Simulation summary

compound	symmetry	case	experiment	method	result
Zr2TaC2N	P-3m1, #164	(01-12)-oriented surface	-	DFT (r2SCAN)	specific surface energy 1.70 J m-2
Ti(SO4)(OH)2	P21/c, #14	-	-	DFT (r2SCAN)	E_f -1.83 eV per atom
Ca11CdO12	P4/mmm, #123	-	-	DFT (r2SCAN)	cell volume per atom 13.7 Å3/atom
FeNi4Pt4Au2	R-3m, #166	(0001)-oriented surface, slab: large	-	DFT (r2SCAN)	O adsorption energy (r2SCAN) 2.90 eV; r2SCAN-calculated adsorption energy E_ads for OOH 4.53 eV; ΔE(O*) − ΔE(OOH*) computed with r2SCAN -1.63 eV
RuBe2H6	C2/m, #12	-	-	hybrid DFT (HSE06)	computed smallest valence-to-conduction band separation at the same k-point 4.59 eV; computed E_gap with SO coupling 4.11 eV
IrTl	P4/mmm, #123	-	-	r2SCAN+rVV10	density 18.57 g/cm3; energy relative to the most stable decomposition products 558 meV/atom; cohesive energy of the solid 4.37 eV per atom; D(EF) 0.33 per eV per atom
Hf2CuPb	P4/nmm, #129	-	-	r2SCAN+rVV10	computed Eg 0.00 eV
MnPt5	Cmmm, #65	neutral Va_{Mn}, under manganese-rich conditions	-	DFT (r2SCAN)	E_form 2.76 eV
cubic Ag2O	Pn-3m	-	formation enthalpy -30.6 kJ/mol (298 K)	DFT (r2SCAN)	E_f -0.15 eV per atom
Ti3V2As3	P63/mcm	(10-12) surface	-	r2SCAN+rVV10	specific surface energy 1.65 J m-2
MgInGaF6	Pnma	start: r²SCAN	-	G0W0@r2SCAN	G0W0-corrected r2SCAN minimum direct band gap 7.46 eV; minimum direct gap minus fundamental gap from G0W0 on top of r2SCAN 0.07 eV
CaOs2Si2	I4/mmm, #139	-	-	DFT (r2SCAN)	K0 143 GPa